clean cobalt (0001) surface, ordered monolayer of the phosphonic acid C11H23O3P (R-PO(OH)2 → RPO3H* + ½ H2, R = undec-10-enyl), Γ = 3.81 molecules nm⁻², 1/cell
functional: BEEF-vdW on rev-vdW-DF2 geometries
remark: not checked against measurements; uncertain by about 0.2 μB
adsorption-induced change in the spin magnetic moment of the ferromagnetic slab: 0.1 μB per molecule